Calculated properties

We ran PET-OMAD-S (machine-learned potential) on tetragonal Y2Sc3 (I4/mmm) and found that its cell volume per atom is 26.3 Å3/atom. When tetragonal VPt2Si3 (P-4m2) is calculated with PET-OMat-S (machine-learned potential), the cell volume per atom is 16.4 Å3/atom.